Computed values

| Compound | Symmetry | Functional | Calculated band gap [eV] |
|---|---|---|---|
| Cs4BiSbCl12 | R-3m, no. 166 | DFT-HSE06 | 0.76 |